Formula, Case, Method, Remark, Result
lone antimony adatom on suspended monolayer 1H-WS2 with one oxygen dopant replacing an S atom of the upper face, "where it lands from above, in a periodic sheet of 81 atoms", HSE06+rVV10 on r2SCAN+rVV10 geometries, -, highest occupied level relative to vacuum on the atom side -5.76 eV; E_LUMO vs. vacuum level on the side with the atom -3.90 eV
free-standing monolayer 1H-WS2 with one W vacancy, in a periodic sheet of 80 atoms, HSE06+rVV10 on r2SCAN+rVV10 geometries, -, absolute HOMO level on the vacuum scale -6.18 eV; lowest unoccupied molecular orbital (LUMO) energy with respect to vacuum -5.13 eV
single titanium adatom on suspended monolayer PtSe2 (1T polytype) without defects, "where it lands, in a periodic sheet of 48 atoms", HSE06+rVV10 on r2SCAN+rVV10 geometries, -, highest occupied level relative to vacuum on the atom side -5.43 eV; E_LUMO vs. vacuum level on the side with the atom -4.42 eV
one In atom on free-standing pristine monolayer 1H-MoS2, "where it lands, in a periodic sheet of 81 atoms", HSE06+rVV10 on r2SCAN+rVV10 geometries, the spin state depends on the k-mesh, highest occupied level relative to vacuum on the atom side -4.10 eV; E_LUMO vs. vacuum level on the side with the atom -3.80 eV
"single Cu atom on suspended monolayer h-BN with a six-atom nanopore (one ring missing), 6 rim atoms each saturated by one H", "where it lands, in a periodic sheet of 72 atoms", r2SCAN+rVV10, -, highest occupied level relative to vacuum on the atom side -4.47 eV; E_LUMO vs. vacuum level on the side with the atom -3.14 eV
lone chromium adatom on suspended monolayer 1H-WSe2 with one oxygen dopant replacing an Se atom of the upper face, "where it lands from above, in a periodic sheet of 81 atoms", r2SCAN+rVV10, -, highest occupied level relative to vacuum on the atom side -4.04 eV; E_LUMO vs. vacuum level on the side with the atom -3.74 eV
"lone silver (Ag) atom on free-standing pristine monolayer h-BN, lattice stretched 2% in both in-plane directions", "where it lands, in a periodic sheet of 72 atoms", HSE06+rVV10 on r2SCAN+rVV10 geometries, -, highest occupied level relative to vacuum on the atom side -4.55 eV; E_LUMO vs. vacuum level on the side with the atom -2.99 eV
single Rh atom on suspended 1H-MoS2 monolayer with a nearest opposite-face pair of S vacancies at 4% biaxial tension, "where it lands, in a periodic sheet of 79 atoms", HSE06+rVV10 on r2SCAN+rVV10 geometries, -, highest occupied level relative to vacuum on the atom side -6.06 eV; E_LUMO vs. vacuum level on the side with the atom -5.16 eV